DFT results

Q: What does r2SCAN give for the (110) face of Y₅PtZn₄ (P4/mmm, no. 123) (film 5.0 angstroms in thickness)?
A: The density of states within about 0.2 eV of the Fermi level is 1.202 states/eV per atom.

Task: estimate the PBEsol result for Co2Pd2Ni (I4mm).
Answer: theoretical band gap 0.0 eV

Q: What does PET-MAD-S 1.6 (machine-learned potential) give for CsKNH₅ (Cm, no. 8)?
A: The shear modulus (Hill average) is 5.41 GPa, the Young's modulus (Hill average) is 13.77 GPa, the highest zone-centre vibration of the computed cell is 3270 cm⁻¹, the Poisson's ratio (Hill average) is 0.271, the longitudinal speed of sound in a polycrystal is 2.793 km/s and the transverse speed of sound in a polycrystal is 1.565 km/s.

Task: estimate the SevenNet-l3i5+D3(BJ) (machine-learned potential) result for the neutral Hᵢ defect in Na₂RhF₆ (P3̄1m, no. 162) (relative to the pure elements, supercell of 27 atoms).
Answer: formation energy -1.4 eV

Task: estimate the PET-MAD-S 1.6 (machine-learned potential) result for the (112̄0) face of RaCa₂As₂ (P3̄m1, no. 164) (film 12.2 angstroms in thickness).
Answer: surface energy 0.8 J/m²

Task: estimate the r2SCAN result for the neutral Vac_Ga defect (site 2 of 2) in CaGa₄ (P1̄, no. 2) (25-atom supercell, Ga-rich conditions).
Answer: formation energy 0.9 eV

Q: What does HSE06 give for Sc₄RhAu₂Ag (R3̄m, no. 166) (remark: doubtful: it includes the strain energy of another functional's geometry)?
A: The formation energy is -0.8 eV per atom.

Task: estimate the MS2 result for the Cd_Ge defect in pyrite-type GeN₂ (Pa3̄, no. 205) (on 1 of 8 sublattice sites).
Answer: theoretical widest gap near the Fermi level 1.854 eV and theoretical gap between filled and empty levels 0.000 eV